Formula, Space group, System, experimental value, Method, Remark, Result
trigonal Ca-Y-Al compound Ca₃YAl₈, P3m1, "neutral Al_Ca (next to 12 Al, 1 Ca and 3 Y), 36-atom supercell, elemental reference states", -, optB88-vdW, doubtful: it includes the strain energy of another functional's geometry, formation enthalpy 1.46 eV
Rh5Pd, P4/mmm, "(110) surface, 7.6 Å film", -, GGA-PBEsol, -, density of states N(E) averaged over approximately EF ± 0.2 eV 1.817 states/eV per atom
cubic Co-Ag-Al compound Co₃AgAl₄, Im3̄m, -, -, r2SCAN-L, -, magnetic moment 0.19 Bohr magnetons per atom
monoclinic Pd-Ni-Sn compound PdNiSn, P2₁/m, -, -, BEEF-vdW, -, density of states N(E) averaged over approximately EF ± 0.4 eV 0.404 states/eV per atom
Na5InO4, Pmmn, "(010) surface, 15.2 Å film", -, r²SCAN, -, surface energy σ 0.80 J m-2
tetragonal Fe-Ga-Al compound FeGa₄Al, I4/mcm, "Cd_Al, substitution level 1/4", -, GGA-PBEsol, -, unit-cell edge length a 6.203 Å; cell length c 9.732 Å; mean dopant–neighbour distance over the 2 closest atoms 2.557 Å; ΔV/V (per-atom volumes) 2.263 %
tetragonal Ni₃GeSe₄(100) surface, I4̄2m, 13.4 Å thick film, -, GGA-PBEsol, -, density of states N(E) averaged over approximately EF ± 0.2 eV 0.691 states/eV per atom
monoclinic SrCaI₄ (strontium calcium iodide), P2/m, "Br_I (next to 1 Ca and 2 Sr), substitution level 1/16", -, DD-RSH-CAM, -, computed largest spacing between adjacent energy levels near the Fermi level 5.859 eV; computed highest occupied to lowest unoccupied eigenvalue gap 5.859 eV
monoclinic ZrS₃ (zirconium sulfide), P2₁/m, "Ag_Zr, substitution level 1/8", "undoped ZrS3 (ZrSe3 type, P21/m): optical gap 2.2 eV (optical absorption)", HSE06+D3(BJ), doubtful, computed largest spacing between adjacent energy levels near the Fermi level 0.584 eV
hexagonal La-Rh-Ga compound LaRh₃Ga₂, P6/mmm, "Hg_Ga, 16.7% Hg substitution", -, r2SCAN+SOC, -, density of states N(E) averaged over approximately EF ± 0.4 eV 0.505 states/eV per atom
Hf2Zr2VN5, C2/m, -, -, GGA-PBEsol, -, magnetic moment 0.05 Bohr magnetons per atom
monoclinic Ga₂Al₃AsSb₄(010) surface, Cm, 6.4 Å thick film, -, HSE, -, CBM depth below vacuum 4.66 eV